Computed values

r2SCAN+rVV10 gives a (110) superlattice of perovskite SrTiO3 and BaZrO3 (1 and 1 cation planes in turn, stress-free, space group Fmm2) (remark: not checked against measurements) an effective number of neighbours coordinating barium of 11.5, a maximum Ba displacement from the ideal position of 0.09 angstrom, an average Zr bond length of 2.085 angstrom, a shortest Zr–ligand distance of 2.050 angstrom, an effective number of neighbours coordinating zirconium of 6 and a maximum Zr displacement from the ideal position of 0.07 angstrom. r2SCAN+rVV10 gives polar Pca2₁ HfO₂ containing Ba on 3.12% of cation sites together with compensating O-site vacancies on 1.56% of O sites ((111) film, in-plane biaxial strain -3%, a single quasi-random Hf₃₁BaO₆₃ configuration) an effective number of nearest neighbors of Ba of 6.8, an average bond length of Ba of 2.562 angstrom, an effective number of nearest neighbors of Hf of 6.6, an average bond length of Hf of 2.107 angstrom, an effective number of nearest neighbors of O of 3.3 and an average bond length of O of 2.107 angstrom. r2SCAN+rVV10 gives barium-doped HfO₂, monoclinic P21/c polymorph, 9.38% cation-site substitution, 4.69% of O sites vacant as compensation (stress-free, Hf₂₉Ba₃O₆₁ SQS supercell, one configuration) an effective number of nearest neighbors of Ba of 6.2, an average bond length of Ba of 2.564 angstrom, an effective number of nearest neighbors of Hf of 6.3, an average bond length of Hf of 2.118 angstrom, an effective number of nearest neighbors of O of 3.2 and an average bond length of O of 2.122 angstrom. r2SCAN+rVV10 gives P42/nmc tetragonal ZrO₂, Ba on 3.12% of cation sites, compensating O vacancies on 1.56% of O sites (in-plane cell vectors of the polar phase's (001) plane scaled by -2% biaxial strain, own orientation of lowest energy, one special quasi-random Zr₃₁BaO₆₃ cell) an effective number of nearest neighbors of Ba of 7.4, an average bond length of Ba of 2.577 angstrom, an effective number of nearest neighbors of Zr of 6.5, an average bond length of Zr of 2.139 angstrom, an effective number of nearest neighbors of O of 3.2 and an average bond length of O of 2.143 angstrom.